Simulation summary

* single Sb atom on free-standing ML 1H-WSe2 with one empty Se column, relaxed adsorption geometry: r2SCAN+rVV10 (remark: this method missed its lab check) distance from the sheet's mid-plane 2.20 Å
* single Ir atom on freestanding pristine monolayer MoTe2 in the 1H phase, relaxed adsorption geometry: r2SCAN+rVV10 (remark: this method missed its lab check) distance from the sheet's mid-plane 2.79 Å
* Na adatom on a free-standing 1H-WS2 monolayer with two neighbouring V_S2 column vacancies, top and bottom S missing in each, at the transition state for crossing the sheet: r2SCAN+rVV10 distance from the sheet's mid-plane 0.00 Å, Bader charge of Na 0.76 e, Hirshfeld moment of Na 0.04 μB, net spin moment 1 μB, shortest Na-W distance 2.36 Å, shortest Na-S distance 2.71 Å
* one Ti atom on free-standing pristine monolayer 1T-PtSe2, at the transition state for passing through: r2SCAN+rVV10 distance from the sheet's mid-plane 1.05 Å, Bader charge of Ti 1.63 e, Hirshfeld moment of Ti 0.00 μB, net spin moment 0 μB, shortest Ti-Se distance 2.42 Å, shortest Ti-Pt distance 2.48 Å
* single Nb atom on free-standing monolayer 1H-WS2 with a single W vacancy, relaxed adsorption geometry: r2SCAN+rVV10 (remark: this method missed its lab check) distance from the sheet's mid-plane 0.00 Å
* one Bi atom on free-standing monolayer 1H-MoSe2 with two Se vacancies, one in each face and as close as they can be, at the transition state for passing through: r2SCAN+rVV10 distance from the sheet's mid-plane 1.18 Å, Bader charge of Bi -0.08 e, Hirshfeld moment of Bi 0.03 μB, net spin moment 1 μB, shortest Bi-Mo distance 2.68 Å, deformation energy of the sheet 3.76 eV
* single Li atom on free-standing monolayer 1H-MoSe2 with a single Mo vacancy, relaxed adsorption geometry: r2SCAN+rVV10 (remark: this method missed its lab check) distance from the sheet's mid-plane 0.00 Å
* Ni adatom on free-standing 1H-MoS2 monolayer with a θ = 21.8° 5-7 tilt GB featuring S-S bonds, relaxed adsorption geometry: r2SCAN+rVV10 (remark: this method missed its lab check) distance from the sheet's mid-plane 1.07 Å
* one Ar atom on free-standing monolayer h-BN with a four-atom hole (one N and its three neighbours) whose 6 rim atoms each carry one H, at the top of the permeation barrier: r2SCAN+rVV10 distance from the sheet's mid-plane 0.15 Å, lateral distance from the defect's centre 0.14 Å, Bader charge of Ar -0.01 e, shortest distance from the guest Ar to the sheet's H 2.16 Å, shortest distance from the guest Ar to the sheet's N 2.77 Å, widening of the opening (mean in-plane move of the nearest atoms away from the guest) 0.12 Å
* single Fe atom on free-standing monolayer 1H-MoS2 with a single Mo vacancy, at the global energy minimum: r2SCAN+rVV10 distance from the sheet's mid-plane 0.00 Å, Bader charge of Fe 0.88 e, Hirshfeld moment of Fe 1.43 μB, net spin moment 2 μB, shortest Fe-S distance 2.28 Å
* one Ga atom on free-standing graphene with a divacancy rebuilt as three pentagons and three heptagons, at the transition state for passing through: r2SCAN+rVV10 distance from the sheet's mid-plane 1.01 Å, Bader charge of Ga 1.13 e, Hirshfeld moment of Ga 0.00 μB, net spin moment 0 μB, shortest Ga-C distance 1.91 Å, deformation energy of the sheet 8.32 eV
* isolated V atom on a suspended pristine GaSe monolayer, relaxed adsorption geometry: r2SCAN+rVV10 (remark: this method missed its lab check) distance from the sheet's mid-plane 3.98 Å